DFT results

According to LDA, boron-doped wurtzite GaN (6.25% of cation sites) (fully relaxed, one Ga$_{45}$B$_{3}$N$_{48}$ SQS, uniform switching through the layered hexagonal (P6_3/mmc) structure) has a spontaneous polarization P$_{s}$ (half the switched charge along c) of 140.1 μC/cm². According to r2SCAN+rVV10, Hf$_{0.5}$Zr$_{0.5}$O$_{2}$ in space group Pca2₁ (No. 29) (+3% biaxially strained (111) film, disorder represented by a single Hf$_{16}$Zr$_{16}$O$_{64}$ SQS, concerted polarization flip, polar and spacer layers exchanging roles) (remark: not checked against measurements) has a spontaneous polarization P$_{s}$ (half the switched charge along c) of 44.0 μC/cm² and a P$_{s}$ (⊥ film plane) of 24.8 μC/cm². At the PBEsol level, w-Al$_{0.75}$Sc$_{0.25}$N with Zn at 6.25% of the metal sites and charge-balancing vacancies at 2.08% of the N sites (fully relaxed, one Al$_{33}$Sc$_{12}$Zn$_{3}$N$_{47}$ SQS, uniform switching through the layered hexagonal (P6_3/mmc) structure) shows a spontaneous polarization P$_{s}$ (half the switched charge along c) of 113.0 μC/cm². According to LDA, gadolinium-doped wurtzite GaN (8.33% of cation sites) (fully relaxed, one Ga$_{44}$Gd$_{4}$N$_{48}$ SQS, uniform switching through the layered hexagonal (P6_3/mmc) structure) has a spontaneous polarization P$_{s}$ (half the switched charge along c) of 129.5 μC/cm². At the LDA level, yttrium-doped wurtzite Al$_{0.67}$Sc$_{0.33}$N (8.33% of cation sites) ((0001)-oriented film at +2% epitaxial strain, biaxial, one Al$_{28}$Sc$_{16}$Y$_{4}$N$_{48}$ special quasirandom structure, uniform switching through the hexagonal layered (h-BN-type) phase) shows a spontaneous polarization P$_{s}$ (half the switched charge along c) of 79.9 μC/cm². According to r2SCAN+rVV10, wurtzite ZnO with Mg on 50% of the cation sites, with the dopants filling whole columns along c (stress-free, Zn24Mg24O48 cell, uniform polarization reversal through the layered hexagonal structure) has a spontaneous polarization P$_{s}$ (half the switched charge along c) of 80.8 μC/cm², a mean anion displacement relative to the cations of 1.178 angstrom and an average dynamical charge per anion along the switching path of -2.01 e. According to r2SCAN+rVV10, yttrium-doped wurtzite Al$_{0.75}$Sc$_{0.25}$N (16.7% of cation sites) ((0001)-oriented film at -2% epitaxial strain, biaxial, one Al$_{28}$Sc$_{12}$Y$_{8}$N$_{48}$ special quasirandom structure, uniform switching through the hexagonal layered (h-BN-type) phase) has a spontaneous polarization P$_{s}$ (half the switched charge along c) of 112.9 μC/cm², a mean anion displacement relative to the cations of 1.158 angstrom and an average dynamical charge per anion along the switching path of -2.95 e. According to r2SCAN+rVV10, wurtzite AlN with B on 16.7% of the cation sites, with the dopants filling whole columns along c (stress-free, Al40B8N48 cell, uniform polarization reversal through the layered hexagonal structure) has a spontaneous polarization P$_{s}$ (half the switched charge along c) of 141.1 μC/cm², a mean anion displacement relative to the cations of 1.128 angstrom and an average dynamical charge per anion along the switching path of -2.98 e. According to LDA, hexagonal wurtzite Al$_{0.67}$Sc$_{0.33}$N with a cation-site Mg fraction of 8.33% and an anion-site O fraction of 8.33% (fully relaxed, one Al$_{28}$Sc$_{16}$Mg$_{4}$N$_{44}$O$_{4}$ SQS, uniform switching through the layered hexagonal (P6_3/mmc) structure) has a spontaneous polarization P$_{s}$ (half the switched charge along c) of 96.5 μC/cm². At the LDA level, wurtzite-type AlN (stress-free, uniform polarization reversal through the layered hexagonal structure) shows a spontaneous polarization P$_{s}$ (half the switched charge along c) of 136.0 μC/cm². At the LDA level, wurtzite Al0.75Sc0.25N with Mg on 2.08% of the cation sites and O on 2.08% of the anion sites (stress-free, one quasi-random Al35Sc12MgN47O cell, uniform polarization reversal through the layered hexagonal structure) shows a spontaneous polarization P$_{s}$ (half the switched charge along c) of 115.9 μC/cm². According to r2SCAN+rVV10, wurtzite Al0.67Sc0.33N with Mg on 4.17% of the cation sites and O on 4.17% of the anion sites (stress-free, one quasi-random Al30Sc16Mg2N46O2 cell, uniform polarization reversal through the layered hexagonal structure) has a spontaneous polarization P$_{s}$ (half the switched charge along c) of 104.1 μC/cm², a mean anion displacement relative to the cations of 1.007 angstrom and an average dynamical charge per anion along the switching path of -2.98 e.